Compound, Theory, Remark, Result
amorphous Si0.68B0.22Mg0.1Ox, r2SCAN+rVV10, a learned potential made the glass; the cells have voids, mean Born effective charge of boron 2.21 e; mean Born effective charge of magnesium 2.00 e; mean Born effective charge of oxygen -1.60 e; mean Born effective charge of silicon 3.20 e
amorphous Si0.51C0.25H0.19O0.05 (mass density 1.943 g cm⁻³), r2SCAN+rVV10, a learned potential made the glass, Young's modulus (Y) 80.000 GPa; average bond length 2.013 Å; formation energy per atom (E_form) -0.004 eV per atom; pressure P -3.671 GPa
amorphous Bi0.28Ti0.07Te0.65Ox, r2SCAN+rVV10, a learned potential made the glass, harmonic heat capacity at 500 K 0.371 J g⁻¹ K⁻¹; harmonic heat capacity at 600 K 0.381 J g⁻¹ K⁻¹
amorphous Al0.7Mg0.3Ox, r2SCAN+rVV10, a learned potential made the glass, electronic dielectric constant ε_el 2.79; static relative permittivity 9.05